H$_{14}$SiC$_4$N$_2$F$_6$ [P-1] by r²SCAN+rVV10 -> electron density of states mass 1.7 m_e, effective density of conduction states at 300 K 5.3e+19 per cm³, distance to the next conduction band 0.84 eV, hole mass 8.1 m_e, hole density of states mass 9.8 m_e, effective density of valence states at 300 K 7.7e+20 per cm³